First-principles data

GGA-PBE run on SbAlPAs (space group Pmm2, no. 25), at a pressure of 1 GPa finished: length of lattice vector a = 3.957 Å, calculated density = 4.021 g cm⁻³, avg. NN distance rNN = 2.482 Å, Sb-site bond length averaged over the 4 nearest neighbours = 2.733 Å